## Na2PaCl6 (P42/mnm, No. 136)
r2SCAN+rVV10 results
effective mass of electrons: 29.00 m0

## K2Mn(PO4)2 (P-3, No. 147)
r2SCAN+U results
effective mass of electrons: 37.00 m0

## Na2Cd3(P2O7)2 (P-1, No. 2)
r²SCAN results
effective mass of electrons: 0.48 m0

## YBi2MnO6 (P1, No. 1)
r2SCAN+U results
effective mass of electrons: 2.30 m0

## KV3O7 (C2/m, No. 12)
r2SCAN+U results
effective mass of electrons: 7.30 m0

## Tl2PuS3 (P21/m, No. 11)
r2SCAN+rVV10 results
effective mass of electrons: 12.00 m0

## SrW2O6 (C2/m)
r2SCAN+U results
effective mass of electrons: 4.90 m0

## Ba6AmO8 (Fm-3m, No. 225)
r²SCAN results
effective mass of electrons: 3.60 m0